Calculated properties

Formula  Symmetry  Theory  Average distance between Cd and its 4 nearest neighbours [Å]
Cd₂ZnO₃  Cmc2₁  r2SCAN meta-GGA  2.203